Calculated properties

Task: estimate the LDA result for MnFePd (P3m1) (using the MnFeCo cell parameters).
Answer: DOS within ~0.2 eV of E_F 1.031 states/eV per atom and mean magnitude of the group velocity on the Fermi surface 3.732 10⁵ m/s

Task: estimate the r2SCAN result for Nb3Sn (Pm-3m) (-1.5% biaxial strain in the (111) plane, other dimensions held).
Answer: DOS within ~0.2 eV of E_F 0.919 states/eV per atom, E_strained − E_unstrained 11.47 meV/atom and mean in-plane stress (negative in compression) -6.329 GPa